Simulation summary

one-shot HSE06 on r2SCAN+rVV10 orbitals and geometries run on freestanding (111)-oriented monoclinic HfO2 (P21/c) thin film with a thickness of 6 cation layers, bare, doped with 1 Ti for Hf per 49 Å² cell, dopants in the outermost cation layer (remark: the same calculation in r2SCAN+rVV10 missed its lab check) finished: segregation energy, E(Ti at this site) − E(Ti at film center) = -0.383 eV per Ti